Formula & Method & Equilibrium crystal shape (ECS) elongation & Particle flatness (Wulff model) & Largest {hkl} Wulff area fraction [%] & Mean surface energy of the equilibrium morphology [J/m2] & Energy of formation of a 5 nm nanocrystal [eV/atom] & Sphericity of the Wulff shape \\
\hline
chalcopyrite CuGaTe$_2$ & r2SCAN meta-GGA & 1.13 & 1 & 53 & 0.39 & -0.257 & 0.92 \\